First-principles data

Ag1 Co1 (P-3m1) by PET-OMat-S (machine-learned potential) -> elastic stiffness coefficient c44 28.86 GPa, Poisson's ratio ν_H in the Hill approximation 0.351
tetragonal perovskite SnTiO3 by r2SCAN -> elastic stiffness coefficient c44 24.98 GPa, Poisson's ratio ν_H in the Hill approximation 0.283, isotropic aggregate V_P 4.892 km/s, polycrystalline transverse sound velocity 2.690 km/s, Debye temperature (elastic) 377.6 K
Cl1 Hg4 I1 N2 (P63/mmc) by PBEsol -> elastic stiffness coefficient c44 8.97 GPa, highest Γ-point phonon frequency of the simulation cell 695.5 cm-1, ΔE_mix vs. P63/mmc Hg2NCl and P63/mmc Hg2NI -3.912 meV per atom, Poisson's ratio ν_H in the Hill approximation 0.403, isotropic aggregate V_P 3.092 km/s, polycrystalline transverse sound velocity 1.244 km/s
Mg5AgSn4 (P4/mmm) by PET-OMAD-S (machine-learned potential) -> elastic stiffness coefficient c44 10.47 GPa, Poisson's ratio ν_H in the Hill approximation 0.390, isotropic aggregate V_P 3.509 km/s, polycrystalline transverse sound velocity 1.488 km/s, Debye temperature (elastic) 178.8 K